Calculated properties

## gas-phase ion-pair formation e⁻ + GaH(NEtMe) → GaH⁻ + NEtMe⁺ (rearranged) + e⁻
PBE0-D3(BJ)//ωB97X-D3(BJ) results
remark: not checked against measurements
thermodynamic threshold (T = 0 K): 6.68 eV

## a-In-Zn-O (cation ratio In:Zn = 1:2), O atom (bonded to 4 In; 3.32 Å from the defect) at an O vacancy (charge +2; the missing O was bonded to 3 In and 1 Zn; nearest metals In at 2.3 Å, Zn at 2.5 Å, In at 2.7 Å, In at 3.2 Å and In at 3.3 Å)
LAK on r²SCAN geometries results
remark: such values missed their lab check; a learned potential made the glass
¹⁷O quadrupolar coupling constant C_Q: 3.74 MHz

## an isolated pair of neutral Nb and Te atoms, lowest electronic state found, relative to the separate atoms
scalar-relativistic CCSD(T) results
remark: not checked against measurements
interatomic potential energy U(r) at r = 0.8 Å: 615.6 eV
interatomic potential energy U(r) at r = 0.9 Å: 387.1 eV
interatomic potential energy U(r) at r = 1 Å: 254.0 eV
interatomic potential energy U(r) at r = 1.1 Å: 170.5 eV
interatomic potential energy U(r) at r = 1.2 Å: 115.2 eV
interatomic potential energy U(r) at r = 1.3 Å: 78.09 eV

## a-InGaZnO$_4$ (cooling rate 270 K/ps), O atom (bonded to 1 In, 1 Ga and 1 Zn at 1.87 to 2.14 Å), defect-free, melt-quenched sample 8
r²SCAN with semicore states results
remark: such values missed their lab check; a learned potential made the glass
¹⁷O quadrupolar coupling constant C_Q: 5.25 MHz

## heavily gallium-doped 3C-SiC (F-43m) with 1.56% carbon-site substitution (7.6×10²⁰ cm⁻³), neutral dopants arranged periodically, fixed undoped r2SCAN cell, without spin-orbit interaction
r²SCAN results
remark: not checked against measurements
doping-induced shift of the lowest level of the split valence band edge (majority spin): -0.122 eV
spectral wt. (lowest VB-edge sublevel, maj. spin): 83 %
doping-induced shift of the second-lowest level of the split valence band edge (majority spin): 1.021 eV
spectral weight of the second-lowest majority-spin level derived from the valence-band edge: 14 %

## vacant O site in amorphous In–Ga–Zn oxide (In:Ga:Zn = 5:1:3), 168-atom supercell, sample 5, E$_F$ at the CBM, referenced to ½O$_2$
DD-PBE0 results
remark: a learned potential made the glass; not checked against measurements; corrected for the glass's own relaxation
formation energy E^f[X^q] of the lowest-energy site, q = 0: 2.20 eV

## gas-phase dissociative ionization e⁻ + SiEtF3 → SiF3 + C2H5⁺ + 2 e⁻
ωB97M-V//ωB97X-D3(BJ) results
remark: not checked against measurements
thermodynamic threshold (T = 0 K): 12.23 eV

## reactant complex of the gas-phase reaction Al(CH3CH(CH3)O)(CH3)2 + SiH3OH → Al(CH3CH(CH3)O)(OSiH3)(CH3) + CH4, singlet; second reactant: a molecular model of a lone silanol, in its smallest model; surface modeled: silica
ωB97X-D3(BJ) results
d(H–C) for the bond formed by the reaction: 3.65 Å
MBO of the H–C bond that forms in the reaction: 0.00

## amorphous Al$_2$O$_3$ with 7.2 OH per 100 Å² of surface, reaction C4H10O3P* + H2 → BuPO3H2 + H* at a full inhibitor layer of butylphosphonic acid (bound by BuPO3H2 + OH* → PC4H10O3* + H2O; 5.4 per nm²), 1.11 nm² supercell
ωB97M-V//r²SCAN+rVV10 results
remark: r2SCAN+rVV10 missed its lab check on layers' densities and losses; one patch of a glass that a learned potential made; other bonds change too; the reference surface relaxed to a lower form; the slab has a lower form
overall reaction energy, separated reactants to separated products: 2.84 eV
product desorption energy: 1.20 eV

## Si-N bond-breaking reaction in wet etching of silicon nitride (modeled as a Si(NH$_2$)$_2$F-NHSiH$_3$ cluster) by aqueous HF$_2$⁻ with NH$_4$⁺, explicit solvation by 3 extra waters, 1 molar etchant in preassociated form, associative channel
r²SCAN-D4/SMD//B3LYP-D4 results
remark: this method missed its lab check; the change with temperature is unreliable; probably overstates the barrier, as another protonated group would leave first; another path, with a much lower barrier, may be taken instead; ωB97M-V's Si-N barriers are far below those from measured etch rates
log10(k$_{Eyring}$/s⁻¹) per bond at 80 °C with 1 mol/L pre-associated etchant: 4.4

## CH$_3$-terminated amorphous SiO$_2$ (4.1 Si-CH$_3$ nm⁻²), C atom (in a molecule with no bond to the surface; bonded to H and 2 C; one of 5 alike) of intact adsorbed benzaldehyde, adsorbed at an areal density of 0.69/nm²
r²SCAN ΔSCF on r²SCAN+rVV10 geometries results
remark: its lab check passed, but had no case like this; one small patch, and a learned potential made the glass; at best metastable, as a reacted form is lower
carbon 1s ionisation energy referred to the adsorbate-free surface's vacuum level after calibration against a single measured line: 289.67 eV

## rutile-type TiO$_2$–SiO$_2$ superlattice with (110) interfaces, 2 and 1 cation planes in turn, stress-free, space group Cmmm, the ideal rutile cell's axes a ≤ b, single domain at 0 K and fixed strain
GGA-PBEsol results
remark: the same calculation in r2SCAN+rVV10 missed its lab check; functionals give different space groups; undoped rutile TiO2 comes out much too soft
minimum principal static relative permittivity: 36.5
median eigenvalue of the static permittivity tensor ε$_s$: 163
largest principal static dielectric constant: 1400

## the gas-phase dissociative ionization e⁻ + BCl2(NMe2) → BCl(NMe2)⁺ + Cl + 2 e⁻
CCSD(T)//ωB97X-D3(BJ) results
remark: not checked against measurements
thermodynamic threshold (T = 0 K): 11.55 eV

## Be-substituted polar orthorhombic HfO$_2$ with Be on 9.38% of cation sites and 4.69% of the O sites vacant to compensate it, no applied stress, one quasirandom Hf$_{29}$Be$_3$O$_{61}$ supercell, lowest-energy route found for polarity inversion of 32 f.u., path unconstrained
DFT-LDA results
remark: not checked against measurements; the polar phase is strongly distorted; a more distorted form of the stress-free polar phase is lower
activation barrier for ferroelectric switching: 40.6 meV per formula unit

## 1H-WS$_2$ monolayer, free-standing, with two side-by-side S vacancies in the upper S plane and one Sb atom, adsorbed from above
r²SCAN+rVV10 results
remark: this method missed its lab check
height above the mid-plane of the sheet: 2.08 Å

## Sr-substituted polar orthorhombic HfO$_2$ with Sr on 3.12% of cation sites and 1.56% of the O sites vacant to compensate it, one Hf$_{31}$SrO$_{63}$ quasi-random supercell as a single-domain (111) film, equibiaxial strain of -1%, Voigt axes set with 1 on the long axis and 3 on the polarization vector counted from the fluorite structure
GGA-PBEsol results
remark: not checked against measurements
elastic constant C$_{44}$: 89 GPa
elastic constant C$_{55}$: 89 GPa
elastic constant C$_{66}$: 124 GPa